Simulation summary

Ag7AlF12 (space group P-1) | hybrid DFT (HSE06) | magnitude of the largest Ag magnetic moment within atomic spheres 0.54 μB | magnitude of the largest F magnetic moment within atomic spheres 0.10 μB
La5O12Os2 (space group C2/m, No. 12) | hybrid DFT (HSE06) | magnitude of the largest Os magnetic moment within atomic spheres 0.75 μB | magnitude of the largest O magnetic moment within atomic spheres 0.13 μB
CaLaCr2O6 (space group Pmn21) | hybrid DFT (HSE06) | magnitude of the largest Cr magnetic moment within atomic spheres 2.35 μB
K2NiSe4V (space group Fddd, No. 70) | hybrid DFT (HSE06) | magnitude of the largest Ni magnetic moment within atomic spheres 0.95 μB | magnitude of the largest V magnetic moment within atomic spheres 0.25 μB
IrP2O7 (space group P-1) | hybrid DFT (HSE06) | magnitude of the largest Ir magnetic moment within atomic spheres 0.51 μB
Br7Cs4U (space group C2/m, No. 12) | hybrid DFT (HSE06) | magnitude of the largest U magnetic moment within atomic spheres 2.76 μB
ordered Sr0.5Ca0.5N2 (space group C2, No. 5) | hybrid DFT (HSE06) | magnitude of the largest N magnetic moment within atomic spheres 0.30 μB
CaK3O6Tl2 (space group C2/m, No. 12) | hybrid DFT (HSE06) | magnitude of the largest O magnetic moment within atomic spheres 0.26 μB
Mn3Nb(PO4)4 (space group P1) | hybrid DFT (HSE06) | magnitude of the largest Mn magnetic moment within atomic spheres 4.18 μB
ZnRhTeO6 (space group P-31c) | hybrid DFT (HSE06) | magnitude of the largest Rh magnetic moment within atomic spheres 0.57 μB
CaLa2O2 (space group I4/mmm, No. 139) | hybrid DFT (HSE06) | magnitude of the largest Ca magnetic moment within atomic spheres 0.10 μB
O5TaW (space group C2/c, No. 15) | hybrid DFT (HSE06) | magnitude of the largest W magnetic moment within atomic spheres 0.40 μB
Cl2ORu (space group Immm, No. 71) | hybrid DFT (HSE06) | magnitude of the largest Ru magnetic moment within atomic spheres 0.77 μB
CuSe6Cl2 (space group P-1) | hybrid DFT (HSE06) | magnitude of the largest Cu magnetic moment within atomic spheres 0.52 μB
FeKO4P (space group P2_1/c, No. 14) | hybrid DFT (HSE06) | magnitude of the largest Fe magnetic moment within atomic spheres 3.39 μB
BiFe(AsO4)2 (space group I-4m2) | hybrid DFT (HSE06) | magnitude of the largest Fe magnetic moment within atomic spheres 4.23 μB